We ran r2SCAN on Ti substituting for Ta (3-fold site) in Ta3AlC2 (space group P63/mmc) (1 in 24) and found that its length of lattice vector a is 3.089 Å, its unit cell dimension c is 19.15 Å, its average bond length at the dopant site (3 nearest neighbors) is 2.139 Å and its volume change per atom is -0.169 %.

When LiRaAgAs2 (space group F222) is calculated with r2SCAN, the θ_D^el is 253.2 K.

When Ni8PdAuSn2 (space group P-1) is calculated with BEEF-vdW (remark: doubtful: it includes the strain energy of another functional's geometry), the alloy formation enthalpy from the C2/m parent compounds Ni4AuSn and Ni4PdSn is 1.425 meV atom⁻¹.

When an In substitutional on Tl in Y3Tl (space group R-3m) (doped at 1 in 9, biaxially strained by +0.75% in the (111) plane) is calculated with r2SCAN, the N(E) within ~0.4 eV of E_F is 1.235 states/eV per atom.

We ran PBEsol on Sc10FeRu (space group P-1) and found that its N(E) within ~0.4 eV of E_F is 1.187 states/eV per atom, its shear modulus (VRH average) is 35.26 GPa, its E_Hill is 89.92 GPa, its Γ-point frequency of the computational cell's topmost phonon branch is 268.9 cm^-1, its alloy formation enthalpy from the C2/m parent compounds Sc5Fe and Sc5Ru is 2.343 meV atom⁻¹ and its VRH Poisson's ratio is 0.275.

We ran HSE06 on a neutral Ge vacancy (site 3 of 5) in SnGe5 (space group P-3m1) (36-atom cell) (remark: doubtful) and found that its N(E) within ~0.4 eV of E_F is 0.170 states/eV per atom.

We ran r2SCANh on stannite Cu2HgSnSe4 (space group I-42m) and found that its calculated E_LUMO − E_HOMO is 0.127 eV.

We ran optB86b-vdW on a neutral Mo-on-Zr antisite defect in ZrMoSeTe3 (space group P3m1) (vs. pure elements, 24 atoms/cell) (remark: doubtful: it includes the strain energy of another functional's geometry) and found that its E_f is 2.2 eV.